Calculated properties

Q: What does ωB97M-V//ωB97X-D3(BJ) give for the gas-phase dissociative electron attachment e⁻ + Si(OMe)3(OAc) → Si(OMe)3 + OAc⁻ (remark: not checked against measurements)?
A: The thermochemical threshold energy at 0 K is 2.32 eV.